We ran r2SCAN on the Se 3d core level of NiNb3Se6 (space group P6322) (reference: 2H-NbSe2, in space group 194) and found that its Fermi-level-referenced binding energy (BE) is 53.71 eV, its chemical shift of the core level is 0.61 eV, its ΔBE (initial-state contribution) is 0.48 eV and its final-state contribution to the CLS is 0.13 eV.
When the As 3d core level of chalcopyrite CdSnAs2 (reference: arsenic, in space group 166) is calculated with r2SCAN, the Fermi-level-referenced binding energy (BE) is 40.28 eV, the chemical shift of the core level is -1.42 eV, the ΔBE (initial-state contribution) is -1.40 eV and the final-state contribution to the CLS is -0.01 eV.
When the C 1s core level of Ti7TaC8 (space group Fm-3m) (reference: graphite, in space group 194) is calculated with r2SCAN, the Fermi-level-referenced binding energy (BE) is 281.68 eV, the chemical shift of the core level is -2.72 eV, the ΔBE (initial-state contribution) is -1.31 eV and the final-state contribution to the CLS is -1.41 eV.
We ran r2SCAN on the Mo 3d core level of tetragonal Mo5Si3 (space group I4/mcm, No. 140) (reference: molybdenum, in space group 229) and found that its Fermi-level-referenced binding energy (BE) is 227.66 eV, its chemical shift of the core level is -0.24 eV, its ΔBE (initial-state contribution) is -0.08 eV and its final-state contribution to the CLS is -0.16 eV.